DFT results

Compound; Symmetry; System; Method; Mean distance to the nearest neighbour [Å]; Distance between the film's outermost nuclei [Å]; Shortest distance between two atoms [Å]
(010)-oriented Ba2GeNAs surface; P2_1/m; 4.2 Å film; HSE06 hybrid DFT; 2.255; 2.360; 1.797
(110)-oriented Ni2Pt3Co2Fe surface; P4mm; 7.6 Å film; r2SCAN meta-GGA; 2.491; 6.094; 2.333
(11-20)-oriented Bi2HgRb2Cs2 surface; R-3m; 15.9 Å film; HSE06 hybrid DFT; 3.358; 13.30; 2.752
(001)-oriented BaTeSe2 surface; C2/c; 10.8 Å film; DFT (PBEsol); 2.732; 10.16; 2.538
(101)-oriented GaRhSr surface; P4/nmm; 7.5 Å film; r2SCAN meta-GGA; 2.639; 6.511; 2.440
Ni2GaGe2; Pmmn; (010) surface, 8.2 Å film; r2SCAN meta-GGA; 2.416; 6.473; 2.362
(100)-oriented cristobalite-type germanium oxide surface; P4_12_12; 5.0 Å film; HSE06 hybrid DFT; 1.745; 2.348; 1.732
Cu2ZnAl2; Pmmn; (100) surface, 6.1 Å film; r2SCAN meta-GGA; 2.451; 4.418; 2.416